At the PET-MAD-S 1.6 (machine-learned potential) level, the (100) surface of BaRuPF (P4/nmm) (10.2-Å-thick slab) shows a specific surface energy of 1.10 J/m². According to rev-vdW-DF2, the (010) surface of SrCa5S6 (C2/m) (6.0 Å film) has an IP of 4.26 eV. According to HSE, the (110) surface of Ba4SbBr5 (C2/m) (19.0 Å film) has a specific surface energy of 0.31 J/m². According to SOGGA11, vanadium substituting for In in L12 Pt3In (1 out of 8) has a substitution energy of -1.11 eV. According to r²SCAN, Sc6WSi7 (C2) (middle pair) has a pair interaction energy (negative = attractive) of 0.036 eV. At the GGA-PBEsol level, As substituting for Sb (As_{Sb}) (site 4 of 6) in In5AlSb6 (P3m1) (1 out of 18) shows a substitution energy of -0.11 eV. At the r²SCAN level, YZnGa2 (P4/mmm) shows a lattice constant a of 4.233 Å and a c-axis lattice parameter of 4.188 Å. At the MS-PBEl level, Ba substituting for K (Ba_{K}) (8-fold site) in K3ZnF6 (I4/m) (1 out of 9) (remark: doubtful: it includes the strain energy of another functional's geometry) shows a substitution energy of -5.76 eV. According to HSE, Mg2CdY3Cu3 (Amm2) has a mean atomic volume of 21.5 A^3/atom. According to r²SCAN, the (11-20) surface of Co4Pd (R-3m) (8.9-Å-thick slab) has a net magnetization of 1.59 Bohr magnetons per atom. At the PET-OMat-S (machine-learned potential) level, Y substituting for Ta in L12 TaCo3 (Pm-3m) (1 in 8) shows a substitution energy of 1.72 eV. According to GGA-PBEsol, In substituting for Zn (In_{Zn}) in chalcopyrite zinc silicon nitride (1 out of 8) has a substitution energy of 2.83 eV. At the r2SCAN+D3(BJ)-ATM level, Mg substituting for Ca (Mg_{Ca}) in CaB4O7 (calcium tetraborate) (Pmn21) (1 out of 4) shows a substitution energy of 2.48 eV. According to PET-OMat-S (machine-learned potential), Sn substituting for Bi (Sn_{Bi}) in Zr6FeBi2 (P31m) (1 out of 6) has a substitution energy of -0.50 eV. According to HSE, Pd3AuP8 (R-3) has a DOS near E_F (about ±0.4 eV) of 0.306 states/eV per atom. According to GGA-PBEsol, HgZn4S3Te2 (Cm) has a mean atomic volume of 23.5 A^3/atom.